HSE06+D3(BJ) predicts that Hf3ZrSe5Te3 [Cm] has a ΔEf of -1.32 eV atom⁻¹.
PET-OMat-S (machine-learned potential) predicts that Y2PdGa2 [C2/m] has a ΔEf of -0.79 eV atom⁻¹.
HSE06 gives Ba substituting for La in LaSc5Al4 [P4/mmm] (1 in 4) a substitution energy of 1.11 eV.
HSEsol predicts that a (001)-oriented surface of ScAlN2 [P4/nmm] (8.4 Å slab) has a calculated lowest direct bandgap of 1.843 eV.
mBEEF predicts that substitutional P on the N site in V3AsN [Cmcm] (1 out of 6) has a density of states N(E) averaged over approximately EF ± 0.4 eV of 0.808 states/eV per atom.
optB88-vdW predicts that a neutral Se antisite on the Sn site (site 4 of 4) in Sn4S6SeTe [P3m1] (36-atom supercell, referenced to the pure elements) (remark: doubtful: it includes the strain energy of another functional's geometry) has a formation energy of 2.16 eV.
PBEsol predicts that the (10-10) surface of Mn2Ga2Sn [P-3m1] (7.5 Å film) has a work function Φ of 4.26 eV.
PBEsol+DMFT predicts that FeNi2 [I41/amd] has a largest local d moment surviving at long times in the paramagnet of 2.433 μB and a max. d-shell μ_inst of 2.692 μB.
optPBE-vdW gives W substituting for Hf (13-fold site) in Hf5Te4 [I4/m] (1 in 15) (remark: doubtful: it includes the strain energy of another functional's geometry) a substitution energy of 1.94 eV.
PBEsol gives the (100) surface of KHI2 [I4/mcm] (3.9 Å film) a surface energy per unit area of 0.12 J m-2.
HSE06 predicts that substitutional Se on the As site in Sc4PAsSb2 [P2/m] (1 out of 4) has a density of states N(E) averaged over approximately EF ± 0.4 eV of 0.159 states/eV per atom.
r2SCAN gives neutral interstitial N in TaFe4Zn [F-43m] (24-atom supercell, referenced to the pure elements) a formation energy of 1.17 eV.
r2SCAN gives BaSr2CaS4 [Cmmm] a volume per atom of 27.8 Å3/atom.
LDA gives HfZrAg2 [Cmm2] a volume per atom of 18.4 Å3/atom.
r2SCAN predicts that Pd2Ag2Al [I4/mmm] has a ΔEf of -0.50 eV atom⁻¹.
r2SCAN gives a neutral vacancy on the Zn sublattice (site 3 of 3) in Sr2AuZn4Sn3 [P-4m2] (30-atom supercell, referenced to the pure elements) a formation energy of 0.54 eV.